Simulation summary

a-SrTiO3, reaction Ti-O + NH3 → Ti-NH2 + H-O of one molecule with one Ti-O bond, at one 1.78 Å bond picked as typical, with the attacked Ti bonded to 4 O, and the leaving O to 1 Ti and 3 Sr at angles of 99°, 108° and 133° to the bond, with the molecule beside it, before it reacts; r2SCAN+rVV10 (remark: a learned potential made the glass; other bonds change too); Ti–O distance (attacked atom to leaving atom): 1.78 Å; distance from the molecule-derived N to the attacked Ti site: 3.85 Å; distance of the transferred hydrogen atom from the molecule's nitrogen atom: 1.02 Å; distance between the leaving-group oxygen and the transferring hydrogen: 3.65 Å
a-TiO2, reaction Ti-O + H2S → Ti-SH + H-O of one molecule with one Ti-O bond, at one 2.08 Å bond picked for a low transition state and for a low product, with the attacked Ti bonded to 5 O, and the leaving O to 2 Ti at an angle of 143° to the bond, with the molecule beside it, before it reacts; r2SCAN+rVV10 (remark: a learned potential made the glass; other bonds change too); Ti–O distance (attacked atom to leaving atom): 2.10 Å; distance from the molecule-derived S to the attacked Ti site: 3.38 Å; distance of the transferred hydrogen atom from the molecule's sulfur atom: 1.35 Å; distance between the leaving-group oxygen and the transferring hydrogen: 2.82 Å